Compound, Symmetry, Case, Theory, Remark, ⁶⁹Ga isotropic hyperfine coupling [MHz], Anisotropic part (A∥ − a_iso)/2 of the ⁶⁹Ga hyperfine interaction [MHz]
indium gallium zinc oxide, P2/m, "substitutional W on the In site paired with the In vacancy (W(In)–V(In)), Ga and Zn ordered in rows, charge +2, spin 1, on the In site with 6 O at a mean 2.19 Å and the In site with 6 O at a mean 2.19 Å, about C2 symmetry, nucleus: Ga with 5 O at 1.87 to 2.21 Å, 3.83 Å from the atom with the most spin, mean of 2 alike", HSE06, the isotropic part lacks core polarization, -3.24, 0.19